Crystal; Symmetry; Case; observed; Functional; Remark; Result
BiSbTe3; Pmn2_1; sheet, 2 layers thick; -; r2SCAN+D3(BJ); -; CBM depth below vacuum 4.10 eV
Sr2CaI6; -; sheet; -; HSEsol; -; CBM depth below vacuum 2.38 eV
CuInGa3(010) slab; P2_1/m; 3.9 Å slab; -; r²SCAN; -; surface energy per unit area 0.68 J/m²
ordered PbSe0.6Te0.4; Immm; -; -; HSE; -; theoretical lowest direct bandgap 0.793 eV
TiCoAgAl; P4mm; -; -; HSE12s; -; "density of states within about 0.2 eV of the Fermi energy 0.625 states/eV per atom; average electron speed at the Fermi level 3.428 10⁵ m/s"
In2AlN2As(100) slab; Imm2; 5.5 Å slab; -; HSE; doubtful: it includes the strain energy of another functional's geometry; surface energy per unit area 1.03 J/m²
ordered In4.5Ga0.5Sn; P4/mmm; neutral In antisite on the Sn site (InSn), 24-atom host supercell; -; HSE; -; density of states within about 0.4 eV of the Fermi energy 0.434 states/eV per atom
Nb6RhAu; Pm-3; -; -; vdW-DF2; -; density of states within about 0.4 eV of the Fermi energy 1.057 states/eV per atom
Hf2Ni2Ga; P4/mbm; -; -; GGA-PBEsol; without LO-TO splitting; highest phonon wavenumber at q = 0 (without LO–TO splitting) 277 1/cm
ordered Ga0.625Al0.375P0.25As0.75; Pm; -; -; DFT-LDA; -; "theoretical largest gap near E_F 0.929 eV; theoretical energy separation between the highest filled and lowest empty states 0.929 eV"
InGa5Sb6; P3m1; neutral Ga monovacancy (VGa) (site 5 of 5), 36-atom host supercell; -; r²SCAN; -; "mean outward relaxation of the nearest neighbours around the defect -0.268 Å; maximum atomic displacement in the host lattice 0.287 Å"
magnesium carbodiimide (MgCN2); R-3m; (11-20) surface, 6.5 Å slab; -; GGA-PBEsol; -; surface energy per unit area 0.70 J/m²
TaSi2; P3112; Rh substituting for Si, 1 in 18; -; r2SCAN+SOC; -; density of states within about 0.4 eV of the Fermi energy 0.333 states/eV per atom
CaMnRuSi2; I-4m2; Ga substituting for Si, 1 in 10; -; r²SCAN; -; "cell parameter a 4.007 Å; lattice constant c 10.52 Å; avg. dopant–NN distance (5 neighbors) 2.511 Å; relative change in volume per atom 0.939 %"
Ta5Pd2; I4/mmm; -; -; r²SCAN; -; "cell parameter a 3.283 Å; lattice constant c 22.18 Å"
ordered LaZnSi0.5Ge0.5; C222_1; -; -; HSE; -; density of states within about 0.4 eV of the Fermi energy 0.416 states/eV per atom
NbRh3; Pm-3m; Pt-for-Rh substitution (PtRh), 3.7% Pt substitution; -; optPBE-vdW; -; density of states within about 0.4 eV of the Fermi energy 0.621 states/eV per atom
PtPd2Au(11-20) slab; R-3m; 11.1 Å slab; -; r2SCAN+SOC; -; vacuum work function 4.95 eV
In2GaAl3Sb6; P-4m2; neutral Sb antisite on the In site (SbIn), relative to the pure elements, supercell of 24 atoms; -; GGA-PBEsol; -; energy of formation 1.48 eV
Sr2CoPtO6; -; (100) film, thickness ~8 Å, S replacing the outermost O atoms; -; HSE; doubtful; theoretical band gap E_g 0.54 eV
Cu2BiO4; C2/c; Pb substituting for Bi, 1 in 4; -; PBEsol+DMFT; -; "maximum dynamically screened moment of a d shell in the paramagnetic state 0.362 μ_B; maximum equal-time d-shell moment 0.865 μ_B"
HfZrMoIr(110) slab; F-43m; 4.6 Å slab; -; GGA-PBEsol; -; density of states within about 0.2 eV of the Fermi energy 1.013 states/eV per atom
CaC12; P6/mmm; -; CaC12 (simple cubic): band gap = 0 eV (a metal, no gap); DFT-LDA; -; theoretical band gap E_g 0.00 eV
InGa2N2As; P3m1; Eu substituting for In (site 2 of 2), 1 in 8; -; GGA-PBEsol; -; theoretical energy separation between the highest filled and lowest empty states 0.000 eV